Simulation summary

We ran r2SCAN+rVV10 on the reaction C4H10N* + H* → BuNH2 at a full inhibitor layer of butylamine (bound by BuNH2 + OH* → C4H10N* + H2O; 4.2 per nm²) on amorphous HfO2 with 6.7 OH per nm² (1.19 nm² cell) (remark: one patch of a glass that a learned potential made) and found that its Bader charge on the reacting Hf atom in the transition state is 2.65 e, its Bader charge on the reacting O atom in the transition state is -1.32 e, its Bader charge on the reacting H atom in the transition state is 0.58 e and its Bader charge on the reacting N atom in the transition state is -1.28 e.

When HfI4 adsorbed on a full inhibitor layer of pyridine (bound by pyridine → C5H4N* + ½ H2; 4.7 per nm²), less one molecule per cell, on bare W(110) (1.48 nm² cell, gas at 10 Pa) is calculated with transition-state theory on optB88-vdW//r2SCAN+rVV10 (remark: not checked against measurements; it binds more strongly between the inhibitors; with estimated vibrations), the log10 of the equilibrium site occupancy (fraction of sites) by the intact molecule at 250 °C, neglecting reactions is -5.3.

We ran dielectric-dependent range-separated hybrid r2SCAN on free-standing monolayer SnSe (puckered) and found that its theoretical energy band gap is 2.19 eV.

When an O atom (bonded to 2 Ga and 1 Zn at 1.80 to 2.03 Å) in amorphous InGaZnO4 of low density (5.53 g/cm³) (defect-free, quenched sample 1) is calculated with LAK on r2SCAN geometries (remark: such values missed their lab check; a learned potential made the glass), the nuclear quadrupole coupling constant C_Q of ¹⁷O is 4.22 MHz.

When gaseous CBr2 (name: dibromomethylene) is calculated with ωB97M-V//ωB97X-D3(BJ) (remark: not checked against measurements), the E(neutral) − E(anion) with both at the neutral equilibrium geometry is 1.52 eV, the adiabatic electron affinity EA_ad is 1.88 eV and the VDE (anion) is 2.22 eV.

We ran r2SCAN+rVV10 on the reaction Si3H8(g) → SiH(SiH3)2* + H* (dissociative adsorption; SiH(SiH3)2 goes to the Ge atom and H to the Si atom) at the two atoms of one dimer (bare Si and bare Ge) on clean Si(001)-2×1 (2.36 nm² cell) and found that its ZPE contribution to the surface reaction barrier E$_a$, referenced to the adsorbed reactant is -0.01 eV, its difference in zero-point energy between the transition state and the separated reactants is -0.01 eV, its ZPE shift of the initial-state adsorption energy (before reaction) is 0.00 eV and its ΔE$_{ZPE}$ of the product state, referenced to the separated reactants is 0.02 eV.

We ran HSE06-D3(BJ)//r2SCAN+rVV10 on the etch step (*O)3Si(OCH3) + HF(g) + H2O(g) → (*O)3SiF + CH3OH(g) + H2O(g) (HF replacing OCH3, with H2O as the proton's relay) on hydroxylated α-cristobalite SiO$_2$(101) (4.9 OH/nm², single silanols) (1.63 nm² slab model) (remark: r2SCAN+rVV10 missed its lab check on barriers) and found that its energy barrier from the adsorbed reactants to the transition state is 1.37 eV, its barrier height relative to the separated reactants is 0.00 eV, its reverse barrier height measured from the adsorbed product state is 1.17 eV and its overall energy barrier (largest increase from any state to a subsequent one, including desorption) is 1.37 eV.

When the product complex of the gas-phase protolysis Ir(acac)3 + HCl → Ir(acac)2Cl + Hacac (singlet; Hacac: acetylacetone (enol), acac: acetylacetonate) is calculated with ωB97X-D3(BJ), the entropy relative to the separated reactants at 298 K and 1 bar is -126.6 J/(mol K) and the Hirshfeld partial charge summed over the first reactant's atoms is 0.18 e.